Simulation summary

Within DFT (PBEsol), SnSi3 (No. 42) is found to have a lattice constant a of 4.019 Å, a lattice constant b of 9.611 Å, a lattice constant c of 10.16 Å, a density of 3.434 g/cm³, a mean distance to the nearest neighbour of 2.415 Å and a shortest distance between two atoms other than H of 2.370 Å.